{"compound": "hydroxylated rutile SnO2(110), with 4.7 terminal OH and 4.7 bridging OH per nm², after adsorbing 0.8 HF per nm²", "system": "1.29 nm² cell", "method": "r2SCAN+rVV10", "remark": "from a provisional projection; sensitive to the slab's thickness", "mean F-Sn ICOHP (added F bonded to 1 Sn) [eV]": -5.03, "mean F-Sn bond order ICOBI (added F bonded to 1 Sn)": 0.46}